trigonal NbMoCo$_{8}$Al$_{2}$ [P3m1] by PBEsol => DOS near E$_{F}$ (about ±0.4 eV) 1.312 states/eV per atom, spin polarization around the Fermi energy -7.19 %, shear modulus (VRH average) 92.98 GPa, aggregate Young's modulus Y (VRH) 246.8 GPa, elastic constant C$_{11}$ 403.2 GPa, elastic constant C$_{12}$ 169.2 GPa
tetragonal Co$_{6}$LiZnGa$_{4}$ [I4/mmm], ε$_{biax}$ = -0.5% in the (100) plane by r2SCAN+SOC => DOS near E$_{F}$ (about ±0.4 eV) 0.644 states/eV per atom
orthorhombic MnFe$_{4}$Pt$_{3}$Pd$_{4}$ [Pmmm] by r2SCAN (remark: not the ground state) => DOS near E$_{F}$ (about ±0.4 eV) 0.650 states/eV per atom, spin polarization around the Fermi energy -49.93 %, highest spin moment of any atom 3.958 Bohr magnetons
NbMoCo [Cm], Cm order by vdW-DF3-opt1 => DOS near E$_{F}$ (about ±0.4 eV) 1.033 states/eV per atom
tetragonal Fe$_{2}$NiZnC [P4/mmm], ↑↑ spin arrangement by AM05 => DOS near E$_{F}$ (about ±0.4 eV) 0.843 states/eV per atom, spin polarization around the Fermi energy -40.85 %, highest spin moment of any atom 1.256 Bohr magnetons
rhombohedral PdNi$_{5}$Te$_{6}$Se$_{2}$ [R3m], ε$_{biax}$ = +2% in the (0001) plane by r2SCAN => DOS near E$_{F}$ (about ±0.4 eV) 0.606 states/eV per atom, strain energy 5.855 meV/atom, half-trace of the in-plane stress tensor (compression negative) 2.287 GPa
trigonal W$_{3}$VMn$_{8}$ [P3m1], under biaxial strain of +2.4% in the (0001) plane, other dimensions fixed by TASK => DOS near E$_{F}$ (about ±0.4 eV) 1.296 states/eV per atom
rhombohedral CuRuAl$_{12}$ [R$\bar{3}$] by r2SCAN => DOS near E$_{F}$ (about ±0.4 eV) 0.328 states/eV per atom
orthorhombic Co [Cmcm], treated as non-magnetic by r2SCAN => DOS near E$_{F}$ (about ±0.4 eV) 2.397 states/eV per atom, energy relative to the ferromagnetically initialized state 532.8 meV per Co atom
orthorhombic InGeTe$_{2}$ [Imma] by PBEsol => DOS near E$_{F}$ (about ±0.4 eV) 0.368 states/eV per atom, ΔE relative to the R$\bar{3}$m configuration 2.266 meV/atom
orthorhombic MgNi$_{2}$O$_{3}$ [Immm] by optPBE-vdW (remark: not the ground state) => DOS near E$_{F}$ (about ±0.4 eV) 0.291 states/eV per atom, spin polarization around the Fermi energy 10.15 %, highest spin moment of any atom 1.525 Bohr magnetons
monoclinic Pb$_{2}$GeTe$_{4}$ [P2$_{1}$/m] by PBEsol => DOS near E$_{F}$ (about ±0.4 eV) 0.230 states/eV per atom
Al9Y3N2 [P-3m1] by HSE06 => DOS near E$_{F}$ (about ±0.4 eV) 0.361 states/eV per atom
rhombohedral Cu$_{5}$InF$_{8}$ [R$\bar{3}$m] by LDA => DOS near E$_{F}$ (about ±0.4 eV) 0.980 states/eV per atom
Hf3PtSe8 [P-3m1], -3% biaxial strain in the (0001) plane by rev-vdW-DF2 => DOS near E$_{F}$ (about ±0.4 eV) 0.168 states/eV per atom, strain energy 21.23 meV/atom, half-trace of the in-plane stress tensor (compression negative) -4.594 GPa
Ti6O [P-31c], -2% biaxial strain in the (0001) plane by PBEsol => DOS near E$_{F}$ (about ±0.4 eV) 0.812 states/eV per atom, strain energy 11.16 meV/atom, half-trace of the in-plane stress tensor (compression negative) -6.072 GPa
orthorhombic Ru$_{6}$Cd$_{5}$P [Immm], in the Ru$_{6}$In$_{5}$P lattice by PBEsol => DOS near E$_{F}$ (about ±0.4 eV) 1.088 states/eV per atom
Co6Mg3Al2Si [Immm] by LDA => DOS near E$_{F}$ (about ±0.4 eV) 0.687 states/eV per atom
tetragonal RuNi$_{2}$Pt$_{2}$Pd [P4/mmm] by PBEsol => DOS near E$_{F}$ (about ±0.4 eV) 1.481 states/eV per atom, spin polarization around the Fermi energy -24.71 %, highest spin moment of any atom 0.564 Bohr magnetons, ΔE relative to the I$\bar{4}$m2 configuration 5.183 meV/atom
Fe12NiPd3 [Pm-3m] by LDA => DOS near E$_{F}$ (about ±0.4 eV) 1.066 states/eV per atom, spin polarization around the Fermi energy -63.38 %, highest spin moment of any atom 2.809 Bohr magnetons
orthorhombic CoGa$_{2}$O$_{6}$ [Pnnm], treated as non-magnetic by optB88-vdW => DOS near E$_{F}$ (about ±0.4 eV) 0.897 states/eV per atom
orthorhombic Ti$_{2}$NbCo$_{8}$Al [Fmmm], ε$_{biax}$ = +1% in the (001) plane by r2SCAN+rVV10 => DOS near E$_{F}$ (about ±0.4 eV) 0.890 states/eV per atom
tetragonal Y$_{2}$Cu$_{4}$As$_{5}$ [I4/mmm], [110] axis strained uniaxially by +0.8% by HSE06 => DOS near E$_{F}$ (about ±0.4 eV) 0.246 states/eV per atom, strain energy 0.450 meV/atom, tension-positive uniaxial stress 0.951 GPa
monoclinic NbSn$_{3}$S$_{2}$Se$_{6}$ [P2/m] by LDA => DOS near E$_{F}$ (about ±0.4 eV) 0.286 states/eV per atom